Computed values

Within r2SCAN meta-GGA, CaAg10P2 (space group No. 139) is found to have an E_form of -0.18 eV per atom. Within r2SCAN+rVV10, Sc3SnB (space group No. 221) is found to have a crystal density of 4.41 g/cm³, a decomposition energy ΔEd (compound minus competing phases) of -3 meV per atom, an E_coh of 5.18 eV per atom and a DOS at the Fermi level of 0.24 per eV per atom. Lu2Pt (space group No. 139) was studied in r2SCAN meta-GGA, where its average volume per atom equals 23.8 Å3/atom. Within HSE06 hybrid DFT, CsBa2HfS4Cl (space group I4/mcm) is found to have a calculated band gap Eg of 3.29 eV.